Computed values

With rVV10, we obtain for NbPt₂Se₄Te₂ in #12 a density of states within about 0.2 eV of the Fermi level of 0.824 states/eV per atom, a shear modulus (Hill average) of 11.85 GPa, a Young's modulus (Hill average) of 32.30 GPa and a Poisson's ratio (Hill average) of 0.362.

With DFT (PBEsol), we obtain for TaRh2B4 in Immm (-1.5% uniaxial strain along [001]) a density of states within about 0.2 eV of the Fermi level of 0.216 states/eV per atom, an energy relative to the unstrained cell of 3.158 meV/atom and a uniaxial stress, positive in tension of -7.309 GPa.

Calculations on Ti4GaC2P in P-6m2 with r2SCAN+SOC yield a density of states within about 0.2 eV of the Fermi level of 0.473 states/eV per atom.

With MS-PBEl, we obtain for W₄Rh in #87 (same cell size and shape as W₄Ag) a density of states within about 0.2 eV of the Fermi level of 1.050 states/eV per atom.

Calculations on CsBC in #187 with r2SCAN meta-GGA yield a density of states within about 0.2 eV of the Fermi level of 0.064 states/eV per atom, a shear modulus (Hill average) of 76.42 GPa, a Young's modulus (Hill average) of 185.6 GPa, an elastic constant C11 of 319.2 GPa, an elastic constant C12 of 101.9 GPa and an elastic constant C13 of -3.72 GPa.

With DFT-LDA, we obtain for Ta₂W₂Ag in #139 (same cell size and shape as Ta₂W₂Ru) a density of states within about 0.2 eV of the Fermi level of 0.807 states/eV per atom.

Calculations on ordered Ta₀.₂₅Nb₀.₇₅C in #221 with rSCAN yield a density of states within about 0.2 eV of the Fermi level of 0.352 states/eV per atom.

With HSE12s+SOC, we obtain for SrPd₂Al in #59 a density of states within about 0.2 eV of the Fermi level of 0.319 states/eV per atom.